Simulation summary

otherwise H-terminated Si(001)-(2×1), reaction SiH4(g) → SiH3* + H* (dissociative adsorption) at the two atoms of one dimer (bare Si and bare Si), 2.36 nm² slab cell by HSE06-D3(BJ)//r²SCAN+rVV10 with a CCSD(T) cluster correction (remark: r2SCAN+rVV10 missed its lab check on barriers) → activation barrier (from the adsorbed state) 0.32 eV, transition-state energy (relative to the separated reactants) 0.08 eV, reverse barrier 2.41 eV, overall barrier (largest rise from any state to a later one) 0.32 eV